Simulation summary

| formula | space group | case | method | Debye temperature from elastic constants [K] |
|---|---|---|---|---|
| Mn5Sn2Si | Cmmm | - | PET-OMat-S (machine-learned potential) | 345.4 |
| Hf2RuPdP2 | P-4m2 | - | r2SCAN | 300.5 |
| W3C | Pnma | on the lattice of Cr3C | r2SCAN | 593.7 |
| MgLuCu2 | Amm2 | - | MACE-MPA-0 (machine-learned potential) | 239.2 |